First-principles data

Crystal; Space group; System; Functional; Remark; Result; experiment
hexagonal BaSb; P-62m; neutral antimony vacancy (site 1 of 2), 36-atom cell, Ba-rich; r²SCAN+D3(BJ)-ATM; doubtful: it includes the strain energy of another functional's geometry; defect formation energy -0.59 eV; -
A-type Sm2O3(0001); -; 5.8 Å film; PBEsol+SOC; -; electron work function 4.73 eV; Sm2O3 (phase not stated): work function = 3.32 eV (apparent, from Richardson plot, pulsed emission, thermionic emission)